Simulation summary

| crystal | symmetry | method | directionally averaged hole effective mass (harmonic mean) [m_e] | VRH shear modulus G [GPa] | polycrystalline Young's modulus (Hill) [GPa] | C11 [GPa] | C12 [GPa] |
|---|---|---|---|---|---|---|---|
| NaGaS2 | P-3m1 | PBEsol | 0.558 | 32.86 | 83.43 | 126.1 | 47.64 |